Ni8Pt3Ga (Cm) / DFT-r2SCAN / formation energy per atom -0.12 eV/atom
La2Ni4AsP3 (P-4m2) / DFT-r2SCAN / formation energy per atom -1.01 eV/atom
CaNi2Al (Pmmn) / DFT-r2SCAN / formation energy per atom -0.35 eV/atom
KV4(P4O13)(PO4)(P2O7) (P-1) / r²SCAN+U / formation energy per atom -2.55 eV/atom